DFT results

| compound | symmetry | case | method | theoretical band-gap energy [eV] |
|---|---|---|---|---|
| tetragonal ScHf4N4 | #87 | - | r2SCAN-L | 0.00 |
| monoclinic Ag2Ga2TeS3 | #5 | - | evGW0@r2SCAN | 1.96 |
| orthorhombic CsIn3Br4 | #65 | - | DD-RSH-CAM | 3.00 |
| monoclinic Mg3Zn2STe4 | #8 | cell parameters taken from Cd3Zn2STe4 | vdW-DF3-opt1 | 1.50 |
| cubic double perovskite Sr2AlNbO6 | - | - | HSE06 | 4.61 |
| tetragonal CsKRb2Li4Te4 | #107 | - | GW (G0W0@PBEsol) | 3.54 |
| monoclinic MgZn3STe3 | #6 | - | evGW@r2SCAN | 1.99 |
| tetragonal Zr2Cu2GeSiP2 | #115 | - | MN12-SX | 0.00 |